DFT (r2SCAN) predicts that the (1 0 0) As5GaIn4 surface [Imm2] (d_slab = 8.6 Å) has an ionization energy of 5.2 eV.